First-principles data

A surface Zr atom (bonded to 2 H and 6 O; 1.7 Å below the adsorbate-free surface's top heavy atom) beside intact adsorbed SiH3(NiPr2) on hydroxylated monoclinic ZrO2(-111), with 4.5 bridging OH per nm² (coverage 0.75 per nm²) was studied in PBEsol ΔSCF on r2SCAN+rVV10 geometries (remark: its lab check passed, but had no case like this; a bond of the surface opens; less sure for a transition metal in a compound), where its core-level Zr 3d5/2 binding-energy shift (relative to the substrate's own line) equals -0.48 eV.